DFT results

According to DD-RSH-CAM, Ca replacing Si (Ca_Si) in sinoite (disilicon dinitride oxide) (remark: this charge state isn't settled) has a dNN(Ca–O) at q = +1 of 2.09 angstrom and a distance of the Ca atom from the lattice site, charge +1 of 2.57 angstrom.